Computed values

formula	space group	case	method	remark	result
H-covered Ge(001)-2×1, with its top layer of Si	-	reaction H* + H* → H2(g) (recombinative desorption) at neighbouring atoms of two dimers in one row (Si-H and Si-H), 2.56 nm² cell	HSE06-D3(BJ)//r2SCAN+rVV10	not checked against measurements	reaction energy with products at infinite separation 2.31 eV; reaction energy to the adsorbed products, before desorption 2.23 eV; desorption energy of the gaseous product 0.08 eV
aqueous reaction of H3PO4 with Si(OH)3–NH2 (a molecular model of silicon nitride) to cleave the Si–N linkage	-	6 additional explicit water molecules, 1 M etchant, associative mechanism	r2SCAN-D4/SMD//B3LYP-D4	this method missed its lab check	reactant-complex free energy at 25 °C, referenced to the free reactants -13.8 kJ mol⁻¹; free energy of the adduct intermediate relative to the isolated reactants at 25 °C -33.5 kJ mol⁻¹; Gibbs energy of the Si–N cleavage transition state (TS2) at 25 °C measured from the reactants at infinite separation -4.3 kJ mol⁻¹; Gibbs free energy of the product complex relative to the separated reactants at 25 °C -72.6 kJ mol⁻¹
the reactant complex of the gas-phase protolysis NbBr5 + (CH3)3CNH2 → Nb((CH3)3CNH)Br4 + HBr	-	singlet	PW6B95-D3(BJ)//ωB97X-D3(BJ)	not checked against measurements	H(298 K) − ΣH(free reactants, 298 K) -112.5 kJ mol⁻¹
Al(CH3CH(CH2)CH3)3F* ⟶ Al(CH3CH(CH2)CH3)2F* + CH3CH(CH2)CH3* over Al-terminated D023-ZrAl3(110)	-	-	r2SCAN+rVV10//rev-vdW-DF2	this method puts whole depositions too far uphill	surface reaction energy ΔE, each adsorbate in its own cell -0.35 eV
bulk CuCl	F-43m	etch reaction CuCl(s) + PMe3(g) → CuCl(PMe3)(g)	ωB97M-V//r2SCAN+rVV10	only r2SCAN+rVV10 has a lab check's verdict	overall reaction energy per atom removed 0.12 eV
amorphous In-Ga oxide (In:Ga = 1:5)	-	Ga atom (bonded to 4 O; 3.88 Å from the defect) at interstitial H (charge -1; as H on metal; nearest metals Ga at 1.6 Å, Ga at 2.9 Å, In at 3.4 Å, In at 3.4 Å and Ga at 3.5 Å)	r²SCAN	such values missed their lab check; a learned potential made the glass; usually not the lowest form at this charge	quadrupole interaction constant C_Q of the ⁷¹Ga nucleus -16.2 MHz; asymmetry parameter η of the electric field gradient tensor 0.43
GaAs	-	Cu_{Ga}–B_{Ga} center, charge -1, Cs symmetry, local vibrational mode: the highest of 3	r²SCAN	a nearby empty level may soften the modes too much	harmonic vibrational frequency 516 cm⁻¹; harmonic mode frequency ω (64-site supercell, Brillouin zone sampled at one point) 526 cm⁻¹; harmonic LVM frequency for ¹⁰B instead of ¹¹B at the defect B site 539 cm⁻¹
anatase TiO2(101) fluorinated to 5.2 terminal and 5.2 bridging F per nm²	-	C atom (bonded to 3 H and C) of intact adsorbed acetic acid, adsorption density 0.86 nm⁻²	HSE06 ΔSCF on r2SCAN+rVV10 geometries	not checked against measurements	C 1s core-level shift with respect to C bound to 3 H and another C in gaseous AcOH 0.23 eV
amorphous mixed oxide of indium, gallium and zinc in the atomic proportions 1:1:4	-	O atom (bonded to 1 In, 1 Ga and 2 Zn; 2.78 Å from the defect) at an O vacancy holding one H (charge -1; as H on metal; the missing O was bonded to 1 In and 2 Zn; nearest metals Zn at 1.6 Å, Zn at 1.8 Å, In at 1.8 Å, In at 2.8 Å and Zn at 2.8 Å)	LAK on r2SCAN geometries	such values missed their lab check; a learned potential made the glass; metals trap two of the electrons, and in HSE06 such forms are almost never as stable as charge +1	¹⁷O quadrupole coupling constant (C_Q) 2.96 MHz
the reaction IrCl(CO)3* → Ir(CO)3* + Cl* on Si-terminated IrSi(011) (axes b < a < c) precovered with 7.6 CH3 per nm²	-	1.57 nm² cell	rev-vdW-DF2	this method missed its lab check on clean surfaces' barriers; an adsorbed state may be short-lived; the saddle has no imaginary mode on a rigid slab; the surface itself rearranges; the layer rearranges into a higher form than its reference, and a lower one may exist	barrier height from the adsorbed reactant to the transition state 0.90 eV
Si2H6* ⟶ SiH3SiH2* + H* on a 5.1 nm⁻² F-precovered, Si-terminated PtSi(011) surface (b < a < c)	-	surface cell area 1.58 nm²	r2SCAN+rVV10//rev-vdW-DF2	not checked against measurements; it may split as it lands	surface reaction energy ΔE, each adsorbate in its own cell -0.01 eV
alpha-quartz SiO2	P3221	V_{O}–V_{O} center, net magnetization 0 μB (q = 0), 1 μB (q = -1), metastable geometry for q = 0	HSE06	-	mass-weighted lattice relaxation ΔQ between the 0 and -1 charge states 3.76 amu^½ Å; largest atom displacement on changing charge state, 0/-1 0.36 angstrom
Ta(NMe2)5 adsorbed on bare θ-TaN(0001), ending in Ta	-	coverage 1.12 × 10¹⁴ cm⁻², molecular state	rev-vdW-DF2	the same calculation in r2SCAN+rVV10 missed its lab check; the surface is metastable, as it has a lower form; at best metastable, as a reacted form is lower in r2SCAN+rVV10	adsorption energy (negative if bound) -1.99 eV
monoclinic ZrO2	P21/c	In on Zr's site, charge -1, no free-carrier scattering, 1e20 defects/cm³	HSE06 (partly with r2SCAN force constants) + T-matrix and Boltzmann transport	the same calculation in r2SCAN missed its lab check on dopants that give free carriers; the host's anharmonic force constants fit less well than usual	mean rate of pure mass-difference scattering of phonons by defects at 8 THz 5.8 ns⁻¹
the reaction Ru(CH2CHCHCH2)(PhEt)* → Ru(CH2CHCHCH)(PhEt)* + H* on Ru(10-11)	-	PhEt: ethylbenzene	RPBE//rev-vdW-DF2	an adsorbate's ring lies on the surface, and has nearly left its metal	barrier height from the adsorbed reactant to the transition state 0.39 eV
indium gallium oxide (amorphous, 1 In per 2 Ga)	-	O atom (bonded to 3 In and 1 Ga; 3.74 Å from the defect) at interstitial H (charge +1; as a hydroxyl; nearest metals Ga at 2.3 Å, In at 2.7 Å, Ga at 3.1 Å, In at 3.3 Å and Ga at 3.3 Å)	HSE06 on r2SCAN geometries	such values missed their lab check; a learned potential made the glass	¹⁷O quadrupole coupling constant (C_Q) 2.00 MHz
Ir atom added to borophosphosilicate glass (3 B : 2 P : 14 Si)	-	mean over the most stable site of each cell	DD-PBE0 on r2SCAN geometries	not checked against measurements; the glass is a bond-switching model	triple donor level (3+/2+) above Ev 1.71 eV; double donor level (2+/+) above Ev 3.80 eV; donor level (+/0) above Ev 5.16 eV; acceptor level (0/-) above Ev 6.79 eV
the reaction CCHCHCHCC* → CCHCHCHC* + C* on Al/Ru-terminated RuAl(110)	-	-	harmonic transition-state theory on RPBE//rev-vdW-DF2	-	log10 of the forward rate constant in s⁻¹ at 200 °C -2.6; log10 of the forward rate constant in s⁻¹ at 300 °C 0.0; log10 of the forward rate constant in s⁻¹ at 400 °C 1.8; log10 of the reverse rate constant in s⁻¹ at 300 °C, per site at unit coverages -4.0
OH- and H-passivated Ge(100)-2×1 (one of each per dimer, OH lining one side of the row and H the other)	-	In atom (in C2H6In; bonded to 2 C, and to 2 O of the surface) of reacted InMe3 (split into C2H6In (on O) and CH3 (on Ge)), adsorption density 0.78 nm⁻²	HSE06 ΔSCF on r2SCAN+rVV10 geometries	its lab check passed, but had no case like this; its calibration, in a metal, may not carry over; other products may be lower	binding energy Eb of the indium 3d5/2 level with respect to the vacuum level of the surface without adsorbates (calibrated to one measured line) 449.59 eV
amorphous Ga2O3	-	Ga atom (bonded to 4 O; 2.85 Å from the defect) at an O vacancy holding one H (charge +1; as H on metal; the missing O was bonded to 3 Ga; nearest metals Ga at 1.7 Å, Ga at 1.9 Å, Ga at 2.8 Å, Ga at 2.9 Å and Ga at 3.2 Å)	r²SCAN	such values missed their lab check; a learned potential made the glass	quadrupole interaction constant C_Q of the ⁷¹Ga nucleus 35.5 MHz; asymmetry parameter η of the electric field gradient tensor 0.84
amorphous mixed oxide of indium, gallium and zinc in the atomic proportions 1:3:6	-	O atom (bonded to 2 Ga and 1 Zn; 3.75 Å from the defect) at an O vacancy holding one H (charge +1; as H on metal; the missing O was bonded to 4 Zn; nearest metals Zn at 2.0 Å, Zn at 2.0 Å, Zn at 2.9 Å, Zn at 2.9 Å and Zn at 3.3 Å)	LAK on r2SCAN geometries	such values missed their lab check; a learned potential made the glass	¹⁷O quadrupole coupling constant (C_Q) 4.81 MHz
AlCpCl2 adsorbed on Al-terminated NiAl(100)	-	-	rev-vdW-DF2	this method missed its lab check on binding energies; an adsorbate's ring lies on the surface, and has nearly left its metal; some starts fell apart, so it may be short-lived	ΔG of adsorption at 200 °C and a pressure of 10 Pa, harmonic adsorbate model -1.82 eV; ΔG of adsorption at 300 °C and a pressure of 10 Pa, harmonic adsorbate model -1.51 eV; ΔG of adsorption at 400 °C and a pressure of 10 Pa, harmonic adsorbate model -1.21 eV
m-HfO2(010) clad between Pt(111) electrode layers	-	Hf atom (bonded to 7 O at 2.03 to 2.57 Å; bonded to the added O; 2.9 Å into the monoclinic HfO2(010) from the electrode's outer plane) at interstitial O (1.9 Å into the monoclinic HfO2(010) from the electrode's outer plane) in a stack	r²SCAN	one small model of the interface	Bader charge on Hf in the ground state 2.70 e; screening charge (electrons gained) on the core-hole atom in bands within roughly 1 eV of EF 0.06
Ni	Fm-3m	P_{i} migration, FM, p_PH3 = p_H2 = 1 bar, dilute approx., compound phases excluded	RPBE + harmonic transition-state theory	not checked against measurements	log10 P (permeability in atoms/m/s, T = 100 °C) -5.8; log10 P (permeability in atoms/m/s, T = 400 °C) 7.4; log10 P (permeability in atoms/m/s, T = 800 °C) 13.7
TaSi2	P6222	Hf_{Si} center, chemical-potential range limited by precipitation of the pure elements or by vacancies forming spontaneously, without other compounds as competing phases	optB86b-vdW on r2SCAN geometries	not checked against measurements	solution energy of Hf under Ta-rich conditions, relative to bulk Hf 0.99 eV; solution energy of Hf under Si-rich conditions, relative to bulk Hf 1.67 eV
Co(0001) (clean surface)	-	surface Co atom (bonded to 9 Co, and to Si and Br of the adsorbate; 0.2 Å above the adsorbate-free surface's top heavy atom) beside reacted SiBr4 (split into BrSi (on Co) and 3 × Br (on Co)), adsorption density 1.19 nm⁻²	RPBE ΔSCF on r2SCAN+rVV10 geometries	its lab check passed, but had no case like this; other products may be lower; about the mean of a spin-split line	Co 2p3/2 chemical shift referenced to the substrate's own Co 2p3/2 line -0.23 eV
Pt(111) with one fcc-bound O atom per four top-layer Pt atoms (2×2 periodicity)	-	C atom (in C9H9O3Ru; bonded to O and Ru) of the adsorbed product of the step Ru(dmbd)(CO)3 → C9H9O3Ru* + H* (Ru(dmbd)(CO)3 dissociates at a C-H bond of one of the diene's methyls; dmbd = 2,3-dimethylbutadiene), adsorption density 0.94 nm⁻²	r2SCAN ΔSCF on r2SCAN+rVV10 geometries	its lab check passed, but had no case like this; the program warned about the relaxation's electronic state; the product may have lower forms	C 1s binding energy (referenced to the Fermi level, calibrated to one measured line) 286.34 eV
gaseous GeMe(OMe)3	-	name: trimethoxy(methyl)germane	G0W0@ωB97X-D3(BJ)//ωB97X-D3(BJ)	-	binding energy of occupied level 7, counted from the highest, with levels of like energy grouped 14.6 eV; binding energy of occupied level 8, counted from the highest, with levels of like energy grouped 14.7 eV; binding energy of occupied level 9, counted from the highest, with levels of like energy grouped 15.1 eV; binding energy of occupied level 10, counted from the highest, with levels of like energy grouped 15.2 eV; binding energy of occupied level 11, counted from the highest, with levels of like energy grouped 15.6 eV; binding energy of occupied level 12, counted from the highest, with levels of like energy grouped 16.2 eV
a-Al2O3-coated a-In3GaZn2O8	-	O atom (bonded to 3 Al at 1.77 to 1.87 Å; 2.5 Å from the defect's centre; 2.7 Å into the amorphous Al2O3 from the interface) at an O vacancy (charge 0; 3.3 Å into the amorphous Al2O3 from the interface) in a stack	HSE06 ΔSCF	atoms' shifts narrowly missed their lab check; one small model of the interface	core-level shift (CLS) of O 1s from its mean binding energy inside the pristine (defect-free) amorphous Al2O3 0.08 eV
strontium-doped Hf0.5Zr0.5O2 in the polar Pca2_1 phase, Sr on 6.25% of cation sites with compensating V_O on 3.12% of O sites	-	(001) thin film, in-plane biaxial strain -2%, one Hf15Zr15Sr2O62 quasirandom supercell, homogeneous ferroelectric switching with the path passing through the tetragonal polymorph	r2SCAN+rVV10	not checked against measurements; the tetragonal structure is distorted; the reversed state isn't stable	barrier height to the tetragonal (t) phase 36.7 meV per formula unit
CH3CHNCH3 adsorbed on Al/Cu-terminated η2-CuAl(001) (axes b < c < a)	-	-	detailed balance with unit sticking on RPBE//rev-vdW-DF2	the same calculation in rev-vdW-DF2 missed its lab check on binding energies	desorption rate constant at 200 °C, log10(k/s⁻¹) 10.7; desorption rate constant at 300 °C, log10(k/s⁻¹) 12.0; desorption rate constant at 400 °C, log10(k/s⁻¹) 12.9
gallium zinc oxide (amorphous, 1 Ga per 5 Zn)	-	Zn atom (bonded to 4 O; 3.24 Å from the defect) at interstitial H (charge -1; as a hydroxyl; nearest metals Zn at 2.3 Å, Zn at 2.4 Å, Zn at 2.6 Å, Ga at 2.6 Å and Zn at 2.6 Å)	LAK on r2SCAN geometries	such values missed their lab check; a learned potential made the glass; metals trap two of the electrons, and in HSE06 such forms are almost never as stable as charge +1; includes a lasting rearrangement of the glass	⁶⁷Zn quadrupole coupling constant (C_Q) 15.5 MHz